First-principles data

r²SCAN+SOC gives an indium atom occupying a silicon lattice site in CoSi4 (cobalt silicide) (No. 139) (1 of 20 replaced) an electronic DOS in a window of about ±0.4 eV centered on the Fermi energy of 0.259 states/eV per atom.
HSE03 predicts that the neutral hydrogen interstitial in ZnGa5O8 (zinc gallium oxide) (No. 119) (cell size N_atoms = 28) has an electronic DOS in a window of about ±0.4 eV centered on the Fermi energy of 0.042 states/eV per atom.
HSEsol predicts that S2 Sb5 Se5 (No. 12) has an electronic DOS in a window of about ±0.4 eV centered on the Fermi energy of 0.267 states/eV per atom.
HSE12 predicts that a magnesium atom occupying a manganese lattice site in MnPd2Au intermetallic (No. 123) (with 25% magnesium) has an electronic DOS in a window of about ±0.4 eV centered on the Fermi energy of 0.221 states/eV per atom, a spin polarization ratio near the Fermi energy of -2.68 %, a total spin magnetic moment of the cell of 14.03 μ_B and a highest spin magnetic moment among all atomic sites of 4.587 μ_B.
HSE06 gives a neutral vacant ruthenium site in KRuO3 (potassium ruthenium oxide) (No. 148) (cell size N_atoms = 70) (remark: doubtful: the cells may differ in a second way, such as a distortion that only some of them made, so their differences needn't come from the stated change) an electronic DOS in a window of about ±0.4 eV centered on the Fermi energy of 0.177 states/eV per atom.
N12 predicts that In substituting for Sn in Zr5SnSb2 (C2/c) (1 in 4) has an electronic DOS in a window of about ±0.4 eV centered on the Fermi energy of 0.814 states/eV per atom.
r²SCAN predicts that a gadolinium atom occupying an indium lattice site in rock salt InTe (1 of 16 replaced) has an electronic DOS in a window of about ±0.4 eV centered on the Fermi energy of 0.430 states/eV per atom, a spin polarization ratio near the Fermi energy of 0.22 %, a total spin magnetic moment of the cell of 7.262 μ_B and a highest spin magnetic moment among all atomic sites of 7.086 μ_B.
r²SCAN-L gives neutral radium on the calcium site in Ra2CaPtO6 (radium calcium platinum oxide) (No. 225) (cell size N_atoms = 40) an electronic DOS in a window of about ±0.4 eV centered on the Fermi energy of 0.677 states/eV per atom.
r²SCAN gives a zinc atom occupying an indium lattice site in C2 In1 S1 Sc4 (No. 187) (1 of 4 replaced) an electronic DOS in a window of about ±0.4 eV centered on the Fermi energy of 0.313 states/eV per atom.
vdW-DF2 predicts that a neutral vacant magnesium site (next to 10 Mg) in SrMg11Ni intermetallic (No. 2) (cell size N_atoms = 26) has an electronic DOS in a window of about ±0.4 eV centered on the Fermi energy of 0.552 states/eV per atom.
HISS gives a neutral B interstitial in Au7Cu2 (P-62m) (27-atom cell) (remark: doubtful) an electronic DOS in a window of about ±0.4 eV centered on the Fermi energy of 0.215 states/eV per atom.
LDA gives ZrTiCu2Si4 (zirconium titanium copper silicide) (No. 99) an electronic DOS in a window of about ±0.4 eV centered on the Fermi energy of 0.407 states/eV per atom.
r²SCAN+rVV10 predicts that Ti3Mn8Ga intermetallic (No. 156) has an electronic DOS in a window of about ±0.4 eV centered on the Fermi energy of 1.036 states/eV per atom.
LDA gives Y6CoSn2 intermetallic (No. 157) an electronic DOS in a window of about ±0.4 eV centered on the Fermi energy of 1.284 states/eV per atom.
PBEsol gives MoW2Pt12 intermetallic (No. 87) an electronic DOS in a window of about ±0.4 eV centered on the Fermi energy of 0.839 states/eV per atom and a ΔE_mix vs. I4/m MoPt4 and I4/m WPt4 of -0.244 meV per atom.
r²SCAN predicts that an indium atom occupying an aluminum lattice site in LaPd2Al3 intermetallic (No. 191) (with 11.1% indium) has an electronic DOS in a window of about ±0.4 eV centered on the Fermi energy of 0.457 states/eV per atom.
r²SCAN predicts that a neutral vacant carbon site in As1 Au1 C2 Mn4 (No. 187) (cell size N_atoms = 32) has an electronic DOS in a window of about ±0.4 eV centered on the Fermi energy of 0.439 states/eV per atom, a spin polarization ratio near the Fermi energy of -25.08 %, a total spin magnetic moment of the cell of 42.83 μ_B and a highest spin magnetic moment among all atomic sites of 3.207 μ_B.
HSE06 gives a neutral Sn vacancy in CrSnO2 (P63/mmc) (32-atom cell) (remark: doubtful) an electronic DOS in a window of about ±0.4 eV centered on the Fermi energy of 0.089 states/eV per atom and a spin polarization ratio near the Fermi energy of -0.30 %.
PBEsol gives TiSn2 intermetallic (No. 70) an electronic DOS in a window of about ±0.4 eV centered on the Fermi energy of 0.754 states/eV per atom.
r²SCAN+SOC gives Ti3NbMn4 intermetallic (No. 47) an electronic DOS in a window of about ±0.4 eV centered on the Fermi energy of 1.039 states/eV per atom.
LDA gives CrIr8 (I4/mmm) an electronic DOS in a window of about ±0.4 eV centered on the Fermi energy of 0.868 states/eV per atom.
HSE06 predicts that a silicon atom occupying a germanium lattice site (next to 4 Ge and 4 Sn) in Sn3Ge2 (tin germanide) (No. 8) (with 8.33% silicon) has an electronic DOS in a window of about ±0.4 eV centered on the Fermi energy of 0.376 states/eV per atom.
HSE06 gives a neutral S vacancy (site 3 of 4) in Cd4SnS4Se (Cm) (30-atom cell) (remark: doubtful: the average over energy may be far from the value at the Fermi level itself, and can even change the other way) an electronic DOS in a window of about ±0.4 eV centered on the Fermi energy of 0.109 states/eV per atom.
r²SCAN gives Zr6RuSi2 (zirconium ruthenium silicide) (No. 189) an electronic DOS in a window of about ±0.4 eV centered on the Fermi energy of 0.955 states/eV per atom, a VRH shear modulus G of 45.33 GPa, an isotropic Young's modulus in the Voigt–Reuss–Hill (VRH) scheme of 121.5 GPa, a single-crystal elastic constant C11 of 197.4 GPa, a single-crystal elastic constant C12 of 73.24 GPa and a single-crystal elastic constant C13 of 117.2 GPa.